Simulation summary

With PBEsol ΔSCF on r2SCAN+rVV10 geometries, we obtain for an F atom (bonded to W) of intact adsorbed WF6 on hydroxylated α-Al2O3(0001), with 15.3 bridging OH per nm² (coverage 0.73 per nm²) (remark: its lab check passed, but had no case like this; a bond of the surface opens; less sure, as electrons probably drifted into a level that the hole pulls down) a F 1s core ionization energy (relative to the vacuum level of the surface with no adsorbate, calibrated using one experimental peak) of 689.90 eV.